Calculated properties

Formula  Space group  Case  Functional  Remark  Result
MgTlO6I  P312  at 12 GPa  hybrid DFT (HSE06)  -  lattice parameter along the a axis 5.068 Å; lattice parameter c 4.518 Å; D_calc 7.463 g cm⁻³; mean nearest-neighbour distance 1.907 Å; shortest O nearest-neighbour distance 1.851 Å; maximum distance from O to its first-shell neighbors 1.995 Å
Al3 Ir4 Sc1  Im3̄m  -  TPSS  doubtful: it includes the strain energy of another functional's geometry  formation energy from the elements -0.96 eV atom⁻¹
S2 Te2 V1 W1  P3m1  -  rVV10  -  C13 13.00 GPa; C33 52.61 GPa; C44 6.62 GPa; largest atomic spin magnetic moment 0.699 μ_B; VRH Poisson's ratio 0.286
TiRu2PtAl2  Cmmm  -  PET-OMat-S (machine-learned potential)  -  formation energy from the elements -0.86 eV atom⁻¹
ordered Ge₀.₁₂₅Si₀.₈₇₅  P4̄m2  -1.5% strain applied along the [001] axis  DFT (r2SCAN)  -  lattice parameter along the a axis 3.881 Å; lattice parameter c 10.76 Å; D_calc 2.758 g cm⁻³; mean nearest-neighbour distance 2.357 Å; shortest Ge nearest-neighbour distance 2.383 Å; maximum distance from Ge to its first-shell neighbors 2.383 Å
N5 Ta2 W3  P6̄m2  -  PET-OMat-S (machine-learned potential)  -  frequency of the lowest Γ-point optical mode (negative values denote imaginary frequencies) 54.07 cm^-1
Ni1 Si2  P4/mmm  -  SCAN  -  density of states within about 0.2 eV of the Fermi energy 0.358 states/eV per atom; mean Fermi speed 6.567 10⁵ m/s
Ga2 Se1 Te2  Cc  biaxial ε∥ = -1%, (010) plane  DFT (r2SCAN)  -  volume per atom 29.9 A^3/atom
In1 N4 Sc2 Y1  Pmmm  -  PET-OMAD-S (machine-learned potential)  -  volume per atom 12.3 A^3/atom
MgCd4S2Se3  Imm2  -  DFT (r2SCAN)  -  electron effective mass m* 0.15 m_0
Co1 Mn1  Pmma  -  mBEEF  -  volume per atom 9.9 A^3/atom
Cd2 S3 Te1 Zn2  R3m  -  DFT (r2SCAN)  -  volume per atom 24.5 A^3/atom
Ag1 Al1 La1 Zn2  Imm2  -  DFT (PBEsol)  -  polycrystalline longitudinal sound velocity 4.157 km s⁻¹; polycrystalline transverse sound velocity 1.996 km s⁻¹; elastic-constant Debye temperature TD 246.3 K
Ag3 Cl4 Cu1  I4̄2m  biaxial ε∥ = +2.4%, (100) plane  DD-r2SCANH  -  calculated band gap 3.08 eV
Cl6 Cs1 Hg1 In1  P312  -  DFT-LDA  -  calculated Eg^dir 2.697 eV
SnGe5  Imm2  -  DFT-LDA  without LO-TO splitting  ω_max(Γ) 286 cm^-1
ordered HgBr₀.₅I₀.₅  P4₂cm  -  HSE06+D3(BJ)  -  formation energy from the elements -0.06 eV atom⁻¹
AgCuIn2Te4  I-42m  +1% biaxial strain in the (001) plane  N12  -  frequency of the lowest Γ-point optical mode (negative values denote imaginary frequencies) 39.27 cm^-1
Ni4 Pd1 Zn5  P4/mmm  -  DFT (PBEsol)  -  density of states within about 0.2 eV of the Fermi energy 0.356 states/eV per atom
HfTiNi4  F-43m  -  DFT (r2SCAN)  -  lattice parameter along the a axis 6.758 Å; D_calc 9.925 g cm⁻³; mean nearest-neighbour distance 2.520 Å; avg. distance from Ni to its 6 NNs 2.389 Å
P1 Pb1  P3̄m1  -  OFR2  doubtful  density of states within about 0.2 eV of the Fermi energy 0.547 states/eV per atom
Al1 Cl6 Ru1  R3̄m  +1% strain applied along the [0001] axis  r2SCAN+rVV10  not the ground state  magnetization M 0.00 μ_B/atom
Ag2 Li1 O6 Sc3  C2/m  -  DFT (r2SCAN)  -  D_calc 4.657 g cm⁻³; mean nearest-neighbour distance 2.020 Å; lattice parameter along the a axis 5.558 Å; b lattice parameter 9.630 Å; lattice parameter c 6.320 Å; lattice angle β of the conventional cell 107.0 deg
Br3 Cs1  R3̄m  -  DFT (r2SCAN)  without LO-TO splitting  ω_max(Γ) 169 cm^-1